Simulation summary

[r2SCAN+U] MgCrF7 (Imma, No. 74): first-stage gravimetric F2 release capacity = 9.1 %
[r2SCAN+U] Mg2AlCr2F15 (P1, No. 1): first-stage gravimetric F2 release capacity = 8.2 %
[r²SCAN] PbBeF6 (P21/m): first-stage gravimetric F2 release capacity = 5.8 %